Calculated properties

MoSe4Ta (C2/m, no. 12); r2SCAN+rVV10 (remark: doubtful); electronic DOS in a window of about ±0.4 eV centered on the Fermi energy 0.455 states/eV per atom
MoN3W2 (R32, no. 155); LDA; electronic DOS in a window of about ±0.4 eV centered on the Fermi energy 0.542 states/eV per atom
Ag3Ni (Pm-3m, no. 221); PBEsol (remark: doubtful); electronic DOS in a window of about ±0.4 eV centered on the Fermi energy 0.621 states/eV per atom
HfO8TiV2 (C222, no. 21); PBE; electronic DOS in a window of about ±0.4 eV centered on the Fermi energy 0.419 states/eV per atom; electron spin polarization in an energy window around E_F 94.95 %; largest single-site spin moment (m_max) 1.115 Bohr magnetons
PbS2Ta (P6_3/mmc, no. 194); SCAN (remark: doubtful); electronic DOS in a window of about ±0.4 eV centered on the Fermi energy 0.307 states/eV per atom
Al2CNTi4 (P-3m1, no. 164); optB88-vdW; electronic DOS in a window of about ±0.4 eV centered on the Fermi energy 0.429 states/eV per atom
HfMoN2 (P-6m2, no. 187); r2SCAN+SOC; electronic DOS in a window of about ±0.4 eV centered on the Fermi energy 0.534 states/eV per atom
C2CrTi (R-3m, no. 166), Fe replacing Cr, on 1 of 7 sublattice sites; PBEsol; electronic DOS in a window of about ±0.4 eV centered on the Fermi energy 0.545 states/eV per atom; electron spin polarization in an energy window around E_F -2.55 %; total spin moment per cell 2.78 Bohr magnetons; largest single-site spin moment (m_max) 1.452 Bohr magnetons
As3In6PSb2 (Cm, no. 8); PBE; electronic DOS in a window of about ±0.4 eV centered on the Fermi energy 0.347 states/eV per atom
CHfNTi (Pm, no. 6); r2SCAN; electronic DOS in a window of about ±0.4 eV centered on the Fermi energy 0.288 states/eV per atom
Hf2SSe2Te (Pm, no. 6), neutral Se vacancy (site 1 of 2), supercell size: 24 atoms; r2SCAN+D3(BJ); electronic DOS in a window of about ±0.4 eV centered on the Fermi energy 0.321 states/eV per atom
delta′-NTi2 (I4_1/amd, no. 141); r2SCAN; electronic DOS in a window of about ±0.4 eV centered on the Fermi energy 0.444 states/eV per atom